Computed values

compound	space group	case	theory	remark	heat of formation [eV per atom]
Ca₁₅Sr₂Ba	#12	-	MACE-MPA-0 (machine-learned potential)	-	0.01
YScAl2N4	Pmmm	-	PET-OMat-S (machine-learned potential)	-	-1.24
NiPtRu₂	#8	-	PBE	doubtful: it includes the strain energy of another functional's geometry	0.08
AlB₃N₄	#186	-	MACE-MPA-0 (machine-learned potential)	-	-1.07
BiSb3Se3Te3	Cm	-	PBE+D3(BJ)	-	-0.22
BiSb₃Te₆	#8	2D sheet, 1-layer	PET-MAD-S 1.6 (machine-learned potential)	doubtful: it includes the strain energy of another functional's geometry	-0.04
Ti3Nb	Fm-3m	-	MACE-MPA-0 (machine-learned potential)	-	0.06
GaBi₂InO₆	#146	-	PBE+D3(BJ)	doubtful: it includes the strain energy of another functional's geometry	-1.48
SnGeSb₄Se₈	#8	-	vdW-DF-cx	doubtful: it includes the strain energy of another functional's geometry	-0.30
InAlPBi	R3m	-	SevenNet-0 (machine-learned potential)	-	-0.10
TiHf₂N₃	#71	-	PBE	doubtful: it includes the strain energy of another functional's geometry	-1.80
InBiSbAsSeTe5	Pm	-	PBEsol+D3(BJ)	doubtful: it includes the strain energy of another functional's geometry	-0.15